UTaO5F (P-1, no. 2), orbitals: F O Ta U; r²SCAN+rVV10; relative O-s weight at the conduction band edge of the isolated layer: 0.0 %; O p contribution to the monolayer conduction band minimum: 1 %; relative Ta-s weight at the conduction band edge of the isolated layer: 1 %; Ta d-projected weight of the lowest unoccupied states in a free-standing layer: 12 %; relative U-s weight at the conduction band edge of the isolated layer: 0.0 %; U d-projected weight of the lowest unoccupied states in a free-standing layer: 0.0 %